{"formula": "interstitial H near the interface of amorphous Al2O3 on monolayer MoS2", "case": "0.4 Å into the amorphous Al2O3 from interface 1, bonded to 1 O at charge +1, bonded to 1 S at charge -1, Fermi level at the VBM of monolayer MoS2, against H2 molecules", "xc": "r²SCAN+rVV10", "remark": "one site in one model; not checked against measurements", "E_f (q = +1) [eV]": -1.75, "E_f (q = -1) [eV]": 3.02}
{"formula": "Zn on Al's site near the interface of amorphous Al2O3 on amorphous In3GaZn2O8", "case": "2.3 Å into the amorphous Al2O3 from interface 2, at a site bonded to 4 O, Fermi level at the VBM of amorphous In3GaZn2O8, against hcp Zn and fcc Al", "xc": "r2SCAN", "remark": "one site in one model; not checked against measurements", "E_f (q = 0) [eV]": 6.43, "E_f (q = -1) [eV]": 5.89}